DFT results

TASK on r2SCAN geometries gives MgZnO2 (Pmc21) with Hf on 12.5% of the Mg sites (2.6×10²¹ cm⁻³) (ordered alloy, periodic array of neutral dopants, at the undoped r2SCAN lattice, site symmetry m, no spin-orbit coupling) (remark: not checked against measurements; the host is distorted throughout the cell; the conduction band edge is ill-defined) a change in energy on doping of the lowest level arising from the conduction band edge splitting of -1.125 eV, an unfolded spectral weight of the lowest component of the split conduction band minimum of 63 %, an energy shift on doping of the second-lowest component of the split conduction band minimum of 1.110 eV and a spectral weight of the second-lowest level of the split conduction band edge of 31 %.